Calculated properties

amorphous In-Ga-Zn oxide (In:Ga:Zn = 1:3:6), Zn atom (bonded to 3 O; 3.34 Å from the defect) at an O vacancy holding one H (charge -1; as H on metal; the missing O was bonded to 1 Ga and 2 Zn; nearest metals Ga at 1.5 Å, Zn at 1.7 Å, Zn at 1.8 Å, Zn at 2.7 Å and Ga at 3.3 Å) by DFT (r2SCAN) (remark: such values missed their lab check; a learned potential made the glass; metals trap two of the electrons, and in HSE06 such forms are almost never as stable as charge +1) => ⁶⁷Zn NMR quadrupolar coupling parameter C_Q 56.5 MHz, electric-field-gradient (EFG) asymmetry η 0.08